Within r2SCAN+rVV10, Rb2B2S5 [Pnma] is found to have a volume of 27 Å³ per atom. Within r2SCAN meta-GGA, V2Cr4Al3C3 [C2/c] is found to have a volume of 11 Å³ per atom. Within r2SCAN+rVV10, ZnNaCsCl4 [P21/m] is found to have a volume of 28 Å³ per atom. Within r2SCAN+U, Rb2ZnMnF6 [Fm-3m] is found to have a volume of 15 Å³ per atom. Within r2SCAN meta-GGA, Mn3Nb2Ti3 [Immm] is found to have a volume of 15 Å³ per atom. Within r2SCAN meta-GGA, Rh2GeAs [Pmn21] is found to have a volume of 15 Å³ per atom. Sc6InAl5 [Immm] was studied in r2SCAN meta-GGA, where its volume equals 20 Å³ per atom. Within r2SCAN meta-GGA, OsK4O6 [R-3c] is found to have a volume of 17 Å³ per atom.